First-principles data

1. GaInSb₂ [P3m1, trigonal], 1/1 superlattice: PET-MAD-S 1.6 (machine-learned potential) polycrystalline transverse sound velocity 2.105 km s⁻¹, θD from the mean sound velocity 219.6 K
2. LuYO₃ [P3m1, trigonal], 1/1 superlattice: PBE polycrystalline transverse sound velocity 2.276 km s⁻¹, θD from the mean sound velocity 323.1 K